Simulation summary

| compound | system | method | remark | E_HOMO − E_vac of the slab [eV] | slab CBM vs. vacuum [eV] |
|---|---|---|---|---|---|
| a-SiO2 with an OH site density of 4.1 sites/nm² | inhibitor layer of pinacolborane (bound by HBpin + H* → BC6H12O2* + H2), supercell area 1.45 nm², surface density 0.7 molecules per nm² | r2SCAN+rVV10 | one patch of a glass that a learned potential made; sensitive to the site; the slab has a lower form; this layer may not form | -7.28 | -1.76 |